DFT results

| Compound | Symmetry | Case | Method | Remark | Result |
|---|---|---|---|---|---|
| Fe₇Ni | Im-3m | - | RPBE | - | density of states within about 0.2 eV of the Fermi energy 0.856 states/eV per atom; spin polarization near the Fermi level -33.31 %; highest spin magnetic moment among all atomic sites 2.614 μ_B |
| SnZnTe₂ | R-3m | - | PBEsol | - | density of states within about 0.2 eV of the Fermi energy 0.323 states/eV per atom; average band velocity magnitude at E_F 7.659 10⁵ m/s |
| gold dioxide | Cmcm | biaxially strained by -1.5% in the (001) plane | PBE+D3(BJ) | - | density of states within about 0.2 eV of the Fermi energy 0.802 states/eV per atom; strain-induced change in total energy 4.388 meV/atom; mean in-plane stress σ_∥ (positive = tensile) -3.094 GPa |
| TaNb4N5 | P-6m2 | - | optB88-vdW | - | density of states within about 0.2 eV of the Fermi energy 0.102 states/eV per atom |
| Ir₂CoNiSi₄ | Pm | +3.6% shear, axes [001] and [010] | r2SCAN | doubtful | density of states within about 0.2 eV of the Fermi energy 0.223 states/eV per atom |
| NiW | P4/mmm | - | rSCAN | - | density of states within about 0.2 eV of the Fermi energy 0.849 states/eV per atom |
| silicon carbide | Pmm2 | - | TPSS | - | density of states within about 0.2 eV of the Fermi energy 0.144 states/eV per atom |
| hexagonal close-packed zinc | - | - | r2SCAN+SOC | doubtful | density of states within about 0.2 eV of the Fermi energy 0.172 states/eV per atom |